Calculated properties

Formula; Space group; System; Method; Result
Mg2CdO3; P-3m1; -; r²SCAN+rVV10; "mass per unit volume 5.53 g/cm3; energy above the convex hull of competing phases 53 meV atom⁻¹; cohesive energy 4.65 eV atom⁻¹"
hexagonal MgZnSn; P6₃mc; -; DFT (r2SCAN); "mass per unit volume 5.47 g/cm3; energy above the convex hull of competing phases 65 meV atom⁻¹; cohesive energy 2.21 eV atom⁻¹; D(EF) 0.24 per eV per atom"
trigonal BaGeTeO₆; P312; -; r²SCAN+rVV10; "mass per unit volume 5.51 g/cm3; energy above the convex hull of competing phases -51 meV atom⁻¹; cohesive energy 4.90 eV atom⁻¹"
tetragonal KLiSe; P4/nmm; no spin; DFT (r2SCAN); "mass per unit volume 2.84 g/cm3; cohesive energy 3.06 eV atom⁻¹"
1T-Ta₂CS₂; -; -; DFT (r2SCAN); "mass per unit volume 8.75 g/cm3; cohesive energy 6.95 eV atom⁻¹; D(EF) 0.268 per eV per atom"
rhombohedral Pd₄Ag₃; R3̄m; -; DFT (r2SCAN); "mass per unit volume 11.25 g/cm3; energy above the convex hull of competing phases 7 meV atom⁻¹; cohesive energy 3.63 eV atom⁻¹; D(EF) 0.71 per eV per atom"
monoclinic La₇LuTa₈O₈N₁₆; Cm; no spin; hybrid DFT (HSE06); mass per unit volume 9.38 g/cm3
monoclinic Mg₇Zn₁₆GeS₂₄; Pm; no spin; r²SCANh; mass per unit volume 3.43 g/cm3